Calculated properties

We ran r2SCAN+rVV10 on orthorhombic strontium hafnate (010) with a cubic sodium chloride (100) overlayer and found that its work of separation is 1.16 J/m², its shortest distance across is 2.44 Å and its interface dipole is 0.356 eV.